First-principles data

HfLaO6Sb (space group P312) was studied in DFT (PBEsol) (remark: doubtful), where its reciprocal of the direction-averaged inverse hole effective mass equals 4.824 mₑ. Within DFT (r2SCAN), Li2NaRh3Se6 (space group R-3) is found to have a m_e* of 0.32 mₑ. As measured, unstrained Cu2S4SiZn (wurtz-stannite, Pmn21) has a smallest direct gap of 3.32 eV (300 K). Cu2S4SiZn (space group Pc) (uniaxial strain ∥ [100]: -1.5%, transverse dimensions constant) was studied in hybrid DFT (HSE06), where its theoretical lowest direct bandgap equals 3.220 eV. Within r2SCAN+D3(BJ), S6Se4Sn3V2 (space group P3m1) (uniaxially strained by +3% along [11-20]) (remark: doubtful: the cells may differ in a second way, such as a distortion that only some of them made, so their differences needn't come from the stated change) is found to have an average DOS within approximately ±0.4 eV of the Fermi level of 0.263 states/eV per atom. C2F6S2Se6Zn (space group R-3) was studied in HSE06+D3(BJ), where its theoretical lowest direct bandgap equals 0.733 eV. Within SCAN, Sn5Pb3Si2 (space group Imm2) is found to have a theoretical band gap of 0.00 eV. Sc4PtPd2Zn (space group R-3m) was studied in DFT-LDA, where its average DOS within approximately ±0.2 eV of the Fermi level equals 0.804 states/eV per atom. Within WC, Cs3Se3TaTe (space group Cmc2_1) is found to have a theoretical band gap of 2.08 eV. B2 CoGa (space group Pm-3m) (+0.75% biaxial strain in the (111) plane) was studied in AM05, where its average DOS within approximately ±0.2 eV of the Fermi level equals 0.710 states/eV per atom, its average Fermi velocity equals 2.653 10⁵ m/s, its energy difference ΔE with respect to the unstrained lattice equals 1.639 meV/atom and its average in-plane normal stress (+ tensile, − compressive) equals 3.010 GPa. TaWCo9Cu (space group R3m) was studied in EAM (force field), where its elastic stiffness coefficient c44 equals 48.71 GPa, its ν_H equals 0.388, its aggregate compressional wave velocity V_P equals 4.719 km s⁻¹, its isotropic aggregate V_S equals 2.019 km s⁻¹ and its Θ_D (elastic) equals 296.8 K. Co2Cr2GaIr2Si (space group P-4m2) was studied in DFT (r2SCAN), where its elastic stiffness coefficient c13 equals 204.7 GPa, its elastic stiffness coefficient c33 equals 277.2 GPa, its elastic stiffness coefficient c44 equals 151.0 GPa, its maximum spin magnetic moment on a single atom equals 2.569 μB, its orbital magnetic moment of the most magnetic element equals 0.026 μB and its ν_H equals 0.330. Within vdW-DF-cx, In3GaAl2As6 (space group Cm) is found to have an optical absorption threshold at 10 per micron of 1.706 eV, an optical reflectance for 589 nm light of 42.56 %, an index of refraction n for 589 nm light of 4.282, an extinction coefficient at 589 nm of 1.385, an index of refraction n for 193 nm light of 0.998 and an extinction coefficient at 193 nm of 2.402.